The (100) surface of Co2BaGe2 (I4/mmm, #139) (4.0 Å thick) was studied in PBEsol, where its average DOS within approximately ±0.2 eV of the Fermi level equals 0.701 states/eV per atom and its largest atomic spin magnetic moment equals 0.501 Bohr magnetons.

The (10-10) surface of CaHgSn (P63mc) (12.5 Å film) was studied in PBEsol, where its average DOS within approximately ±0.2 eV of the Fermi level equals 0.425 states/eV per atom.

The (100) surface of V3C (Pmmn, #59) (10.4 Å thick) was studied in LDA, where its average DOS within approximately ±0.2 eV of the Fermi level equals 1.165 states/eV per atom.

Within PBEsol+U+SOC, Co2HoSi2 (I4/mmm, #139) is found to have an average DOS within approximately ±0.2 eV of the Fermi level of 0.572 states/eV per atom, a largest atomic spin magnetic moment of 3.864 Bohr magnetons and a largest absolute orbital contribution to an atom's magnetic moment of 3.226 Bohr magnetons.

A (100) film of Al4YMg (film thickness ca. 9 Å, Miller–Bravais indices {11-20} in the hexagonal parent, Cd substitution at the outermost Mg positions) was studied in PBEsol, where its average DOS within approximately ±0.2 eV of the Fermi level equals 0.475 states/eV per atom.

The (100) surface of In2Ir2Sr (I4/mmm, #139) (6.7 Å thick) was studied in r²SCAN+SOC, where its average DOS within approximately ±0.2 eV of the Fermi level equals 0.457 states/eV per atom.

The (110) surface of CsCl-type RuV (12.6 Å thick) was studied in rVV10, where its average DOS within approximately ±0.2 eV of the Fermi level equals 1.385 states/eV per atom.

The (100) surface of GaPdMg (Pnma, #62) (8.7 Å thick) was studied in HSE06, where its average DOS within approximately ±0.2 eV of the Fermi level equals 0.381 states/eV per atom.

Within rev-vdW-DF2, the (110) surface of ordered MoGe0.5Si1.5 (P4mm, #99) (6.8 Å thick) is found to have an average DOS within approximately ±0.2 eV of the Fermi level of 0.705 states/eV per atom.

The (110) surface of Ni3Co4 (Immm, #71) (6.0 Å thick) was studied in r2SCAN, where its average DOS within approximately ±0.2 eV of the Fermi level equals 0.829 states/eV per atom, its near-EF spin polarization equals -69.32 % and its largest atomic spin magnetic moment equals 2.032 Bohr magnetons.

HfCuP2 (P4/nmm, #129) was studied in WC, where its average DOS within approximately ±0.2 eV of the Fermi level equals 0.304 states/eV per atom, its polycrystalline shear modulus in the Voigt-Reuss-Hill approximation equals 70.91 GPa, its Young's modulus (Voigt–Reuss–Hill average) equals 184.2 GPa, its elastic constant C11 equals 244.0 GPa, its elastic constant C12 equals 112.0 GPa and its elastic constant C13 equals 109.6 GPa.

Within PBEsol, the (10-10) surface of ScRh4Ga3 (R-3m) (6.2 Å film) is found to have an average DOS within approximately ±0.2 eV of the Fermi level of 0.493 states/eV per atom.

A (100) film of CuNiLaSi2 (≈8-Å-thick layer, indices in the ordered crystal's lattice basis) was studied in r2SCAN, where its average DOS within approximately ±0.2 eV of the Fermi level equals 0.581 states/eV per atom.

Within r²SCAN+SOC, the (110) surface of NbTa2TiC4 (P4/mmm, #123) (11.0 Å thick) is found to have an average DOS within approximately ±0.2 eV of the Fermi level of 0.389 states/eV per atom.

The (110) surface of PdMoTa2 (P4/mmm, #123) (11.4 Å thick) was studied in WC (remark: doubtful), where its average DOS within approximately ±0.2 eV of the Fermi level equals 0.736 states/eV per atom.

Within optB86b-vdW, MoPd5 (Cmmm) is found to have an average DOS within approximately ±0.2 eV of the Fermi level of 0.891 states/eV per atom.

Within HSEsol, the (100) surface of WTi5Ge2Si2 (Cmmm, #65) (7.1 Å thick) is found to have an average DOS within approximately ±0.2 eV of the Fermi level of 0.563 states/eV per atom.

The (100) surface of Al3PdSr (I4mm, #107) (6.5 Å thick) was studied in r²SCAN+rVV10 (remark: doubtful), where its average DOS within approximately ±0.2 eV of the Fermi level equals 0.458 states/eV per atom.

The (001) surface of AuPtTi (P4/nmm, #129) (8.5 Å thick) was studied in r2SCAN, where its average DOS within approximately ±0.2 eV of the Fermi level equals 0.904 states/eV per atom.

Within HSE06, the (001) surface of CuCo6 (C2/m, #12) (7.3 Å thick) is found to have an average DOS within approximately ±0.2 eV of the Fermi level of 0.231 states/eV per atom, a near-EF spin polarization of 2.02 % and a largest atomic spin magnetic moment of 2.189 Bohr magnetons.

Within vdW-DF-cx, the (0001) surface of Al (R-3m) (14.0 Å film) (remark: doubtful) is found to have an average DOS within approximately ±0.2 eV of the Fermi level of 0.428 states/eV per atom.

The (101) surface of Mg2Ba3 (P4/mmm, #123) (8.4 Å thick) was studied in MS-PBEl (remark: doubtful), where its average DOS within approximately ±0.2 eV of the Fermi level equals 1.214 states/eV per atom.

The (100) surface of Mg2LaZn4 (I4/mmm) (10.4 Å film) was studied in PBEsol+D3(BJ) (remark: doubtful), where its average DOS within approximately ±0.2 eV of the Fermi level equals 0.517 states/eV per atom.

The (101) surface of ZnAg2Ca3 (P4/mmm, #123) (13.8 Å thick) was studied in LDA, where its average DOS within approximately ±0.2 eV of the Fermi level equals 0.624 states/eV per atom.

Within HSE06, a (110) film of Nb2Hf3C3N2 (~9 Å thick, indexed on the ordered crystal's axes, outermost C replaced by Si) is found to have an average DOS within approximately ±0.2 eV of the Fermi level of 0.329 states/eV per atom.

Within HISS, the (100) surface of CuAg2Au5 (I4/mmm, #139) (6.0 Å thick) is found to have an average DOS within approximately ±0.2 eV of the Fermi level of 0.271 states/eV per atom.

A (10-10) film of Cr2Ti (with a thickness of about 8 Å) was studied in r2SCAN, where its average DOS within approximately ±0.2 eV of the Fermi level equals 1.056 states/eV per atom.

Within HSE06, the (001) surface of Ru6NbTi5 (Immm, #71) (19.5 Å thick) is found to have an average DOS within approximately ±0.2 eV of the Fermi level of 0.383 states/eV per atom.

Within r2SCAN, the (11-20) surface of BaIr (P63/mmc) (5.3 Å film) (remark: doubtful) is found to have an average DOS within approximately ±0.2 eV of the Fermi level of 0.561 states/eV per atom.

The (110) surface of MoNb2Hf (P4/mmm, #123) (4.6 Å thick) was studied in LDA, where its average DOS within approximately ±0.2 eV of the Fermi level equals 1.449 states/eV per atom.

Within HSE06, Bi3Au2 (P63/mmc, #194) (remark: doubtful) is found to have an average DOS within approximately ±0.2 eV of the Fermi level of 0.407 states/eV per atom.

The (0001) surface of Al2Fe5 (R-3m, #166) (11.6 Å thick) was studied in r2SCAN, where its average DOS within approximately ±0.2 eV of the Fermi level equals 0.589 states/eV per atom, its near-EF spin polarization equals -21.88 % and its largest atomic spin magnetic moment equals 2.780 Bohr magnetons.